compound; symmetry; case; theory; remark; substitutional energy [eV]
Pd25Ge9; P-3; Al-for-Ge substitution (Al_Ge) (8-fold site), substituted fraction x = 1/9; r2SCAN; -; -0.69
Hf3Nb4C2N5; P1; P-for-N substitution (P_N) (site 3 of 5), substituted fraction x = 1/10; r2SCAN; doubtful: two programs disagree under PBEsol; 3.22
1T-titanium diselenide; -; Te-for-Ti substitution (Te_Ti), substituted fraction x = 1/9; PET-MAD-S 1.6 (machine-learned potential); doubtful: it includes the strain energy of another functional's geometry; 4.55
BiAs2S4; P1; Ge-for-As substitution (Ge_As) (site 4 of 4), substituted fraction x = 1/8; LDA; -; 0.22
TiTa2C2; C2/c; O substituting for C, 1 in 12; r2SCAN+D3(BJ)-ATM; -; -2.40
Sc2InAl3N6; Pmm2; O-for-N substitution (O_N) (next to 4 Al and 2 In), substituted fraction x = 1/24; PBEsol; doubtful; -2.32
Mg3MnN3; Cmcm; C-for-N substitution (C_N) (6-fold site), substituted fraction x = 1/12; LDA; doubtful: it includes the strain energy of another functional's geometry; 3.37
CuBiO2; P-1; Ni-for-Cu substitution (Ni_Cu) (site 2 of 2), substituted fraction x = 1/6; PBEsol; doubtful: it relaxed to a cell whose proportions differ from the given one's by over 8%; 0.72
MgHfIr2; P4/mmm; Cd-for-Mg substitution (Cd_Mg), substituted fraction x = 1/8; LDA; doubtful: it includes the strain energy of another functional's geometry; 1.06
HgSnAs2; I-42d; Ge-for-Sn substitution (Ge_Sn), substituted fraction x = 1/8; BEEF-vdW; doubtful: it includes the strain energy of another functional's geometry; 0.23
Sc3Ir2CoSn3; P-62m; Zr substituting for Sc, 1 in 9; PBEsol; -; -0.02
NbMo2ReS8; Pmm2; I-for-S substitution (I_S) (next to 1 Mo and 2 Nb), substituted fraction x = 1/16; HSE06+D3(BJ); -; 0.71